| formula | symmetry | case | method | remark | result | experiment |
|---|---|---|---|---|---|---|
| HfTaCN | P3m1 | - | DFT (r2SCAN) | - | volume 11.7 Å³/atom | - |
| Mg2AsBr | R3m | - | GW (G0W0@PBE) | - | theoretical band gap 0.99 eV | - |
| In2GaAlO4 | P-3m1 | - | DFT-PBEsol | without LO-TO splitting | highest zone-center phonon frequency 700 cm-1 | - |
| SnO2 | I-42d | - | MACE-MPA-0+D3(BJ) (machine-learned potential) | - | formation energy -1.49 eV/atom | SnO2 (rutile, P42/mnm): formation enthalpy = -138.8 kcal/mol |
| Ga2SbAs | P3m1 | - | DFT-PBE | - | volume 26.9 Å³/atom | - |
| Mg2CdZnO4 | P3m1 | +2% biaxial strain in the (11-20) plane | WC | - | volume 13.2 Å³/atom | - |
| tetragonal BaCu2S2 | - | -1% uniaxial strain along [100] | PET-MAD-S 1.6 (machine-learned potential) | - | lowest optical phonon at the zone centre (negative if imaginary) 75.05 cm⁻¹ | - |
| MgZn2O3 | Cm | +2% biaxial strain in the (001) plane, other dimensions held | DFT (LDA) | - | hole mass (harmonic mean over directions) 0.684 m_e | - |
| Ag3In | P-6m2 | - | DFT-PBE | - | elastic Debye temperature 180.5 K | - |
| Fe4CoNi | Pm | +2.25% shear strain between [100] and [010] | DFT-PBEsol | - | mean distance to the nearest neighbour 2.410 Å; shortest distance from Ni to its first shell of neighbours 2.428 Å; longest distance from Ni to its first shell of neighbours 2.843 Å | - |
| TiMoSeS | P3m1 | - | DFT-PBEsol | - | lattice constant a 3.259 Å; lattice constant c 6.600 Å; density 6.972 g/cm³; mean distance to the nearest neighbour 2.458 Å; shortest distance from Mo to its first shell of neighbours 2.439 Å; longest distance from Mo to its first shell of neighbours 2.603 Å | - |
| MgLiP | P-62m | - | DFT-PBE | without LO-TO splitting | highest zone-center phonon frequency 456 cm-1 | - |
| CuNi | P-6m2 | at 5 GPa | DFT-PBE | - | volume 11.1 Å³/atom | - |
| MnN | P6_3/mmc | - | DFT-PBEsol | not the ground state | net magnetic moment 0.87 μB/atom | - |
| MgZnSc4O8 | F-43m | - | DFT-PBEsol | - | density 3.981 g/cm³; mean distance to the nearest neighbour 2.044 Å; lattice constant a 8.721 Å; mean distance from the Sc site to its 6 nearest neighbours 2.106 Å | - |
| BiFe2SbO6 | Cm | -1% biaxial strain in the (100) plane | DFT-PBE | - | net magnetic moment 0.99 μB/atom | - |
| CaZrTa2O8 | C2 | -0.5% biaxial strain in the (100) plane | DFT-PBEsol | - | hole mass (harmonic mean over directions) 1.931 m_e; energy relative to the unstrained cell 0.748 meV/atom; mean in-plane stress, positive in tension -1.753 GPa | - |
| Ti4CoAlN2 | P-6m2 | at 3 GPa | DFT-PBEsol | - | theoretical band gap 0.00 eV | - |
| rhombohedral BaTiO3 | R3m | +3% biaxial strain in the (0001) plane | DFT (LDA) | - | mean electronic relative permittivity 5.264; long-wavelength refractive index (mean over directions) 2.294; birefringence (extraordinary less ordinary index) -0.204 | unstrained BaTiO3 (P4mm): electronic permittivity = 5.76 (approximate, square of visible refractive index 2.4), size of the birefringence = 0.097 (single crystal, at 450 nm); unstrained BaTiO3 (perovskite, P4mm): refractive index = 2.4 |
| Pb2HfTiO6 | Fm-3m | +2.4% uniaxial strain along [110] | mBJ | doubtful | hole mass (harmonic mean over directions) 0.558 m_e | - |
| In3Ga2Sb4As | R3m | - | DFT-PBE | - | formation energy -0.12 eV/atom | - |
| BaSrTi2O6 | I4mm | +1.2% biaxial strain in the (001) plane | DFT-PBEsol | - | mean electron effective mass 0.58 m_e | - |
| CsPbI3 | Pm-3m | on the lattice of CsPbBr3 | MACE-MPA-0 (machine-learned potential) | - | shear modulus (Hill average) 8.48 GPa; Young's modulus (Hill average) 23.34 GPa; elastic constant C11 68.24 GPa; elastic constant C12 13.04 GPa; elastic constant C44 2.74 GPa; Poisson's ratio (Hill average) 0.376 | - |
| CuMnO2 | C2/m | - | DFT-PBEsol | not the ground state; doubtful | density of states within about 0.2 eV of the Fermi level 0.108 states/eV per atom; spin polarisation near the Fermi level 38.79 % | - |